DFT results

Crystal & Symmetry & Case & Theory & Remark & Result \\
\hline
Co$_2$Si$_2$Zr & I4/mmm, No. 139 & (100)-oriented surface, 3.7-Å-thick slab & DFT (PBEsol) & - & avg. NN distance r$_{NN}$ 2.303 Å; separation of the film's two opposite outermost atomic planes 2.444 Å; smallest interatomic separation 2.207 Å \\
C$_2$SiZr & P6$_3$mc, No. 186 & (10$\bar{1}$0)-oriented surface, 5.7-Å-thick slab & DFT (PBEsol) & - & avg. NN distance r$_{NN}$ 1.902 Å; separation of the film's two opposite outermost atomic planes 5.291 Å; smallest interatomic separation 1.801 Å \\
HgS$_2$Zn & P3m1, No. 156 & (11$\bar{2}$0)-oriented surface, 5.9-Å-thick slab & DFT (PBEsol) & - & avg. NN distance r$_{NN}$ 2.323 Å; separation of the film's two opposite outermost atomic planes 4.433 Å; smallest interatomic separation 2.243 Å \\
alpha-quartz O$_2$Si & P3$_2$21, No. 154 & (0001)-oriented surface, 9.1-Å-thick slab & r2SCAN meta-GGA & - & avg. NN distance r$_{NN}$ 1.584 Å; separation of the film's two opposite outermost atomic planes 8.209 Å; smallest interatomic separation 1.513 Å \\
GaIn$_2$S$_3$Se & P3m1, No. 156 & two-dimensional structure, 2 monolayers & r2SCAN+D3(BJ) & - & avg. NN distance r$_{NN}$ 2.454 Å; thickness d from the bottommost to the topmost atom 22.55 Å; average spacing between neighboring layers 12.83 Å \\
CN$_2$Zr$_3$ & Immm, No. 71 & (010)-oriented surface, 6.9-Å-thick slab & DFT (PBEsol) & - & avg. NN distance r$_{NN}$ 2.231 Å; separation of the film's two opposite outermost atomic planes 4.661 Å; smallest interatomic separation 2.173 Å \\
ZrTiSi4 & C2/m & (001) surface, 14.4 Å film & r2SCAN meta-GGA & - & avg. NN distance r$_{NN}$ 2.498 Å; separation of the film's two opposite outermost atomic planes 12.73 Å; smallest interatomic separation 2.330 Å \\
ScTaFeCo & P4mm & (110) surface, 4.3 Å film & DFT (PBE) & - & avg. NN distance r$_{NN}$ 2.439 Å; separation of the film's two opposite outermost atomic planes 2.429 Å; smallest interatomic separation 2.367 Å \\
SSb$_4$Se$_2$Te$_3$ & Cm, No. 8 & two-dimensional structure, 1L nanosheet & PBE+D3(BJ) & - & avg. NN distance r$_{NN}$ 2.891 Å; thickness d from the bottommost to the topmost atom 7.059 Å; cell length a 4.103 Å; b-axis length 7.109 Å \\
3R-MoSSe & - & two-dimensional structure, 2 monolayers & PBE+D3(BJ) & - & avg. NN distance r$_{NN}$ 2.446 Å; thickness d from the bottommost to the topmost atom 9.463 Å; average spacing between neighboring layers 6.220 Å \\
BiSb$_3$Se$_3$Te$_3$ & Pm, No. 6 & two-dimensional structure, 2 monolayers & PBE+D3(BJ) & - & avg. NN distance r$_{NN}$ 2.915 Å; thickness d from the bottommost to the topmost atom 16.96 Å; average spacing between neighboring layers 9.795 Å \\
IrPtSi$_2$ & Pmc2$_1$, No. 26 & (010)-oriented surface, 6.0-Å-thick slab & DFT (PBEsol) & - & avg. NN distance r$_{NN}$ 2.318 Å; separation of the film's two opposite outermost atomic planes 5.978 Å; smallest interatomic separation 2.296 Å \\
rock-salt MgO & - & (110)-oriented surface, 7.4-Å-thick slab & DFT (PBEsol) & - & avg. NN distance r$_{NN}$ 2.038 Å; separation of the film's two opposite outermost atomic planes 5.871 Å; smallest interatomic separation 2.010 Å \\
NiO & Fm-3m & (001) surface, 6.1 Å film & DFT (PBEsol) & not the ground state & avg. NN distance r$_{NN}$ 2.008 Å; separation of the film's two opposite outermost atomic planes 4.208 Å; smallest interatomic separation 1.954 Å \\
CaGeSi & R3m & (11-20) surface, 11.8 Å film & DFT (PBE) & - & avg. NN distance r$_{NN}$ 2.626 Å; separation of the film's two opposite outermost atomic planes 10.18 Å; smallest interatomic separation 2.392 Å \\
InN$_4$Sc$_2$Y & I$\bar{4}$m2, No. 119 & (100)-oriented surface, 6.9-Å-thick slab & DFT (PBEsol) & - & avg. NN distance r$_{NN}$ 2.215 Å; separation of the film's two opposite outermost atomic planes 4.710 Å; smallest interatomic separation 2.154 Å \\